First-principles data

At the LDA level, a two-dimensional crystal of TiZrP₂Cl₂ (No. 6) (3 layers) (remark: doubtful) shows a VBM depth below vacuum of 6.5 eV.

At the r²SCAN level, the (11-20) surface of SnGe3 (R3m) (6.3 Å film, hydrogen-capped) shows a VBM depth below vacuum of 4.7 eV.

According to PBE, the (111) cubic Rb₂Se surface (18.4 Å film) has a VBM depth below vacuum of 3.0 eV.

According to PBE, a sheet of HfZrSe6 (remark: doubtful) has a VBM depth below vacuum of 5.3 eV.

At the HSE06@PBE level, the (010) baddeleyite-type NbNO surface (No. 14) (7.5 Å film) shows a VBM depth below vacuum of 3.8 eV.

According to PBEsol, the (100) Ga₂InPAs₂ surface (No. 44) (6.1 Å film) has a VBM depth below vacuum of 5.0 eV.

At the r2SCAN+D3(BJ) level, the (112̄0) AlIn₂P₂As surface (No. 156) (10.4 Å film) shows a VBM depth below vacuum of 5.5 eV.

According to r²SCAN, the (112̄0) Zn₄S₃Se surface (No. 156) (7.7 Å film) has a VBM depth below vacuum of 6.3 eV.